First-principles data

crystal  system  theory  post-reaction bond distance R(Si-O) of the newly formed bond [Å]
α-cristobalite SiO2(101) slab with 4.9 single Si–OH groups per square nanometer of surface  reaction O-SiH2(SiH3)* + H2O → O-SiH2(OH)* + SiH4 (co-reactant's ligand exchange; following O-H* + Si3H8 → O-SiH2(SiH3)* + SiH4; the grafted Si is bonded to one O of the surface), 1.63 nm² cell  r2SCAN+rVV10  1.64